Simulation summary

At the r2SCAN on PBEsol geometries level, antisite disorder in TiSi (space group Pnma) (long-range order parameter 0.75, where 1 is ordered and 0 random) (remark: run without spin, though such a defect may be magnetic; the lattice partly rebuilt itself on relaxing; a cell changed shape, which a film might not allow) shows a N(E_F) of 0.56 states/(eV atom) and a per-atom energy increase over the pristine crystal of 0.303 eV atom⁻¹.
According to r2SCAN on PBEsol geometries, C atoms randomly occupying interstitial sites in AlNi (space group #221) (11.8 defects/100 lattice sites, MLIP-chosen starting site) (remark: the interstitials may not be on their most stable site; many interstitials left their starting site; many defects may have changed form on relaxing; a cell changed shape, which a film might not allow) has a N(E_F) of 0.35 states/(eV atom).
According to r2SCAN on PBEsol geometries, randomly distributed substitutional B on Si sites in TiSi2 (space group #70) (4% of Si sites, equivalent to 2.9 per 100 total lattice sites) has a N(E_F) of 0.37 states/(eV atom).
At the r²SCAN level, a freestanding 3.08 nm thick membrane with (111) surface orientation, made of Ag (space group #225) (13 monolayers) shows a N(E_F) of 0.267 states/(eV atom).
According to r2SCAN on PBEsol geometries, amorphous Ti3Al (melt-quenched) (remark: a learned potential made the glass) has a DOS at the Fermi level of 1.1 states/(eV atom) and an energy above the P63/mmc crystal of 0.207 eV/atom.
At the LDA on PBEsol geometries level, antisite disorder in ZrSi2 (space group Cmcm) (long-range order parameter 0.89, where 1 is ordered and 0 random) shows a N(E_F) of 0.28 states/(eV atom) and a per-atom energy increase over the pristine crystal of 0.134 eV atom⁻¹.
At the RPBE on rescaled r2SCAN geometries level, a freestanding 1.42 nm thick membrane with (111) surface orientation, made of ScAl3 (space group #221) (6 monolayers) shows a N(E_F) of 0.402 states/(eV atom).
At the LDA on PBEsol geometries level, non-crystalline CuAl (generated by melt quenching) (remark: a learned potential made the glass) shows a DOS at the Fermi level of 0.28 states/(eV atom) and an energy above the C2/m crystal of 0.126 eV/atom.
According to RPBE on rescaled r2SCAN geometries, a free-standing 2.33 nm thick (100) film of TiN (space group Fm-3m) (11 atomic layers) has a N(E_F) of 0.412 states/(eV atom).
At the GGA-PBEsol level, a free-standing 1.95 nm diameter [110] nanowire of Pt (space group Fm-3m) (55 atoms per repeat) shows a N(E_F) of 1.97 states/(eV atom).
At the LDA on PBEsol geometries level, C atoms randomly occupying interstitial sites in Ti (space group #194) (12.0 for every 100 atomic sites of the perfect crystal) shows a N(E_F) of 0.92 states/(eV atom).
At the GGA-PBEsol level, O atoms randomly occupying interstitial sites in AlRh (space group #221) (2.8 for every 100 atomic sites of the perfect crystal) shows a N(E_F) of 0.24 states/(eV atom).
According to PBEsol + non-self-consistent spin-orbit coupling on rescaled r2SCAN geometries, a free-standing 0.51 nm thick (10-10) film of TaN (space group P-6m2) (4 atomic layers, unlike faces with the top one Ta-terminated) (remark: a lower magnetic state may have been missed) has a N(E_F) of 0.442 states/(eV atom).
According to r²SCAN, a freestanding 0.59 nm thick membrane with (101) surface orientation, made of MoSi2 (space group #139) (atomic layers: 6, termination: Si on Mo (both surfaces), as-cut outer layer spacing: 0.99 Å, adsorbate: O (ordered, top surface), coverage: 7.4 atoms/nm²) has a N(E_F) per atom of the conductor of 0.718 states/(eV atom).
At the GGA-PBEsol level, randomly placed Al atoms on Cu sites in Cu3Al (space group Pmmn) (6.2 per 100 lattice sites, or 8% of the Cu sites) shows a N(E_F) of 0.26 states/(eV atom).
At the r²SCAN level, an unsupported Ø 0.87 nm nanowire with [100] axial orientation, made of Al (space group #225) (15 atoms/cell) shows a N(E_F) of 0.503 states/(eV atom).
At the r2SCAN on PBEsol geometries level, non-crystalline Ti20Si80 (generated by melt quenching) (remark: a learned potential made the glass) shows a DOS at the Fermi level of 0.39 states/(eV atom).
At the r2SCAN on PBEsol geometries level, non-crystalline Hf2Si (generated by melt quenching) (remark: not fully relaxed; a learned potential made the glass) shows a DOS at the Fermi level of 0.66 states/(eV atom) and an energy above the I4/mcm crystal of 0.337 eV/atom.
According to r2SCAN on PBEsol geometries, a random distribution of silicon vacancies in NbSi2 (space group #180) (9% of Si sites, equivalent to 5.8 per 100 total lattice sites) has a N(E_F) of 0.35 states/(eV atom).
According to PBEsol on rescaled r2SCAN geometries, an unsupported Ø 0.98 nm nanowire with [111] axial orientation, made of CoSi (space group #198) (Co27Si27 per period, 54 atoms in total) (remark: partly reconstructed from the ideal cut) has a N(E_F) of 0.664 states/(eV atom).
At the LDA on PBEsol geometries level, non-crystalline Co80Si20 (melt-quenched, begun with parallel moments) (remark: a learned potential made the glass) shows a DOS at the Fermi level of 1.1 states/(eV atom).
At the LDA on PBEsol geometries level, randomly placed Al vacancies in Ru2Al3 (space group I4/mmm) (3.0 per 100 lattice sites, or 5% of the Al sites) shows a N(E_F) of 0.41 states/(eV atom).
According to PBEsol + non-self-consistent spin-orbit coupling on rescaled r2SCAN geometries, a freestanding 1.11 nm thick membrane with (111) surface orientation, made of Ir (space group #225) (5 atomic planes, ordered array of 7.8 F adatoms per nm² on the upper surface) has a N(E_F) per atom of the conductor of 1.18 states/(eV atom).
According to GGA-PBEsol, randomly distributed substitutional Mo on Al sites in MoAl5 (space group #167) (8% of Al sites, equivalent to 6.2 per 100 total lattice sites) has a N(E_F) of 0.32 states/(eV atom).